First-principles data

Q: What does r2SCAN meta-GGA give for hexagonal Mo3CrC3 (molybdenum chromium carbide) in P63/mmc?
A: The formation enthalpy is 0.18 eV/atom.

Task: estimate the r2SCAN meta-GGA result for tetragonal Nb5O7 (niobium oxide) in P4/mmm.
Answer: mass density 6.54 g/cm^3, E_hull (compound itself excluded from the hull) 50 meV per atom, E_coh 6.81 eV/atom and density of states at the Fermi level 0.19 per eV per atom

Q: What does derived from diffusion Monte Carlo on cohesion (with LDA's fixed nodes) and from the RPA on formation and cohesion (on r2SCAN's orbitals) give for orthorhombic Al2MgSiN4 in Pmn21?
A: The cohesive-energy deficit in the random-phase approximation (RPA) is 0.23 eV/atom.

Q: What does r2SCAN meta-GGA give for a (001)-oriented surface of monoclinic InHg6AgSi4O4F24 in C2?
A: The surface formation energy is 0.29 J/m².

Task: estimate the r2SCAN meta-GGA result for orthorhombic CoPd5Ge3 (cobalt palladium germanide) in Amm2 (no spin).
Answer: V/N 14.8 A^3/atom

Task: estimate the r2SCAN meta-GGA result for hexagonal LiNbCrB6 (lithium niobium chromium boride) in P63/mmc.
Answer: bulk modulus K 220 GPa

Q: What does r2SCAN meta-GGA give for a (015)-oriented surface of orthorhombic HfMn2B4 (hafnium manganese boride) in Immm?
A: The electron work function is 4.26 eV.

Task: estimate the r2SCAN meta-GGA result for triclinic Ag3ScO3 (silver scandium oxide) in P-1.
Answer: formation enthalpy -1.42 eV/atom

Q: What does r2SCAN+rVV10 give for Th2OsTe in R-3m?
A: The V/N is 28.9 A^3/atom.

Q: What does r2SCAN+rVV10 give for tetragonal HfCr6Te (hafnium chromium telluride) in P4/mmm?
A: The maximum atomic magnetic moment μ_max is 2.84 Bohr magnetons, the magnetisation μ0M is 0.57 T and the spin polarization ratio at the Fermi energy (absolute value) is 2 %.

Task: estimate the a fit to the RPA's screening (on r2SCAN's bands) result for orthorhombic K4CdO3 (potassium cadmium oxide) in Imm2.
Answer: screening parameter 1.26 Å⁻¹

Task: estimate the r2SCAN+rVV10 result for MgRu2Te5 in Pca21.
Answer: V/N 23.8 A^3/atom

Q: What does r2SCAN+rVV10 give for tetragonal Sn2IrO6 (tin iridium oxide) in P42/mnm (remark: the magnetic order is undecided)?
A: The maximum atomic magnetic moment μ_max is 0.47 Bohr magnetons, the magnetisation μ0M is 0.00 T and the E(lowest non-FM order) − E(FM) is -1 meV per magnetic atom.

Q: What does r2SCAN meta-GGA give for a (10-1)-oriented surface of monoclinic germanium (Ge) in P21?
A: The surface formation energy is 0.90 J/m².
As measured, Ge (Fd-3m) has a surface energy of 1.06 J/m² ({111} implied).

Task: estimate the HSE06+D3 result for tetragonal CsLiMn2P2 (cesium lithium manganese phosphide) in P4/nmm.
Answer: calculated Eg (direct) 1.50 eV, mass density 4.15 g/cm^3 and E_hull (compound itself excluded from the hull) 8 meV per atom

Q: What does r2SCAN+rVV10 give for monoclinic NiAs2S4 in P21/c?
A: The formation enthalpy is -0.12 eV/atom.